First-principles data

When YWB4 (space group No. 55) (gap: G0W0, wavelength: 248, period: 100, width: 30, height: 150) is calculated with Meep, on r2SCAN with the gap of G₀W₀@r2SCAN, the wire grid's extinction ratio at 248 nm is 39.4 dB and the wire grid's transmittance at 248 nm is 42 %.